wurtzite zinc monoselenide was studied in r2SCAN, where its Zn 3d orbital occupancy per atom equals 10, its normalized first moment of the occupied Zn 3d projected density of states about the VBM equals -6.43 eV, its Se 4p orbital occupancy per atom equals 5.2 and its normalized first moment of the occupied Se 4p projected density of states about the VBM equals -2.50 eV.